Within PBE, neutral antisite Fe on the Ge sublattice (FeGe) (site 2 of 2) in Mn₃Fe₃Ge₂ in #38 (supercell of 32 atoms) (remark: doubtful) is found to have a density of states within about 0.4 eV of the Fermi level of 0.954 states/eV per atom, a spin polarisation near the Fermi level of 9.98 %, a net spin moment of the cell of 37.72 μB and a largest spin moment on one atom of 2.400 μB. Within r2SCAN, a neutral missing C atom (VC) in Si₄Ge₃C in #215 (supercell of 32 atoms) is found to have a density of states within about 0.4 eV of the Fermi level of 0.194 states/eV per atom.